Task: estimate the MACE-MPA-0 (machine-learned potential) result for a (001)-oriented Ir₂Ni surface (#71) (11.7 Å film).
Answer: surface energy 3.4 J/m2

Task: estimate the MACE-MPA-0 (machine-learned potential) result for a (100)-oriented BaMgCuAs₂ surface (#119) (6.3 Å film).
Answer: surface energy 0.6 J/m2

Task: estimate the r2SCAN result for a (001)-oriented TaAsTe surface (#71) (12.9 Å film).
Answer: surface energy 1.2 J/m2

Task: estimate the r2SCAN result for a (110)-oriented LaAuCuGa₂ surface (#129) (4.3 Å film).
Answer: surface energy 1.2 J/m2